Simulation summary

According to rev-vdW-DF2, free-standing single layer of 1T-HfS2 with one adsorbed chromium atom (remark: not checked against measurements) has a binding energy of the free neutral atom to the sheet (positive if bound) of 2.67 eV.